formula, space group, method, result
Os3YO9, "P21/m, no. 11", r2SCAN meta-GGA, distance to the next valence band of its spin 0.00 eV
AgMnZr2, "P4/mmm, no. 123", r2SCAN meta-GGA, net magnetic moment 0.51 μB/atom